First-principles data

formula; symmetry; case; functional; result
LiAl(SeO4)2; C2, No. 5; (001) slab; r²SCAN; ionization energy 7.7 eV
TiSiOF6; P21; -; r2SCAN+rVV10; "density 2.88 g/cm³; energy above competing phases 19 meV/atom; cohesive energy 5.46 eV/atom"
W4MnSi2; C2/c, No. 15; -; r²SCAN; "largest atomic moment 2.77 μB; magnetisation 0.03 T; size of the spin polarisation at Fermi level 2 %; lead of parallel spins over the best other order -32 meV per magnetic atom"
YAlB4; Pbam, No. 55; (211) slab; r²SCAN; surface energy 2.0 J/m2